YF4(OH)(H2O)²⁻ (aq), octahedrally coordinated, singlet spin state
functional: B3LYP-D4/C-PCM with 12 explicit outer waters
mean bond length from Y to F: 2.202 Å
mean bond length from Y to hydroxide: 2.253 Å
mean bond length from Y to water: 2.434 Å
number of hydrogen bonds donated to the outer waters: 3
number of hydrogen bonds accepted from the outer waters: 11